| compound | case | theory | remark | result |
|---|---|---|---|---|
| free-standing (111) slab of polar orthorhombic (Pca21) HfO2 with 2 cation layers | polar axis c, bare | r2SCAN+rVV10 | not checked against measurements | avg. O bond length (O CN = 2, positive polar face) 2.01 Å; average Bader charge on O atoms bonded to 2 cations at the positively polarized surface -1.28 e; avg. O bond length (O CN = 3, positive polar face) 2.15 Å; average Bader charge on O atoms bonded to 3 cations at the positively polarized surface -1.33 e; avg. O bond length (O CN = 4, positive polar face) 2.18 Å; average Bader charge on O atoms bonded to 4 cations at the positively polarized surface -1.34 e |
| a free-standing (011) film of 8 cation layers cut from polar orthorhombic (Pca21) ZrO2 | polar axis c, with 2 × (OH⁻ added on the positive face and H⁺ added on the negative face) per 38 Å² cell | r2SCAN+rVV10 | not checked against measurements | average bond length of 2-fold coordinated O at the negative polar surface 2.04 Å; average net Bader charge of O with 2 cation neighbors at the P− surface -1.30 e; average bond length of 3-fold coordinated O at the negative polar surface 2.15 Å; average net Bader charge of O with 3 cation neighbors at the P− surface -1.32 e; avg. OH–cation bond length (CN 2, negative polar face) 2.22 Å; average net Bader charge of 2-fold cation-coordinated OH at the negative polar surface -0.73 e |
| free-standing (100) slab of polar orthorhombic (Pca21) Hf0.5Zr0.5O2 with 6 cation layers | polar axis c, Hf and Zr in alternate planes, at +1.5% biaxial strain, bare | r2SCAN+rVV10 | not checked against measurements; it may have no barrier to the lower form; only metastable | avg. O bond length (O CN = 2, positive polar face) 2.03 Å; average Bader charge on O atoms bonded to 2 cations at the positively polarized surface -1.27 e; avg. O bond length (O CN = 3, positive polar face) 2.11 Å; average Bader charge on O atoms bonded to 3 cations at the positively polarized surface -1.32 e; avg. O bond length (O CN = 4, positive polar face) 2.25 Å; average Bader charge on O atoms bonded to 4 cations at the positively polarized surface -1.34 e |